Relaxed structures from a DFT study of the aqueous cleavage of the Si-N bond of Si(OH)2F-NHSiH3 (a cluster model of silicon nitride) by HF with H3O⁺; 3 further explicit waters, its parts already together

They can include metastable forms and fragments. Learned potentials proposed many of the starting structures.

The reactants' complex (2 F, 16 H, 1 N, 6 O and 2 Si atoms, charge +1, singlet), relaxed in B3LYP-D4 in a continuum of water:
27
pbc="F F F"
O -0.145 -0.452 -2.122
Si 1.283 -0.559 -1.416
O 1.486 -1.636 -0.255
F 2.408 -0.755 -2.532
N 1.689 1.091 -0.774
Si 0.705 2.524 -1.399
F -2.727 0.663 0.9
O -0.692 -2.555 0.882
O -1.031 -0.243 2.316
O 1.348 1.087 1.995
O -2.313 -1.277 -0.93
H -1.006 -0.772 -1.703
H 0.697 -2.059 0.205
H 2.692 1.282 -0.925
H 1.373 3.713 -0.838
H 0.779 2.468 -2.869
H -0.653 2.328 -0.867
H -2.63 -0.547 -0.348
H -0.864 -1.142 1.943
H -0.796 -3.487 1.128
H 1.593 1.079 0.282
H -0.178 0.248 2.222
H -1.973 0.297 1.532
H 1.345 1.982 2.375
H 2.071 0.623 2.449
H -3.068 -1.552 -1.473
H -1.396 -2.348 0.223

An intermediate (2 F, 16 H, 1 N, 6 O and 2 Si atoms, charge +1, singlet), relaxed in B3LYP-D4 in a continuum of water:
27
pbc="F F F"
O 0.72 0.868 0.611
Si -0.814 1.289 0.293
O -1.52 -0.378 0.354
F -1.376 1.402 -1.227
N -0.251 3.135 0.151
Si 1.245 3.457 -0.84
F -1.808 1.716 1.502
O -1.234 -1.918 -1.75
O -0.887 -1.805 2.371
O 1.315 -2.933 -1.178
O 1.529 -1.628 1.166
H -1.038 3.695 -0.205
H -1.343 -0.964 1.184
H -0.097 3.495 1.103
H 2.4 3.294 0.06
H 1.251 2.501 -1.961
H 1.134 4.849 -1.325
H 0.997 -0.071 0.793
H 0.055 -1.917 2.092
H -1.276 -1.424 -2.586
H 0.411 -2.653 -1.445
H -1.427 -0.962 -0.465
H -1.274 -2.695 2.368
H 1.529 -2.168 0.329
H 1.274 -3.9 -1.119
H 2.422 -1.694 1.538
H -1.934 -2.589 -1.816
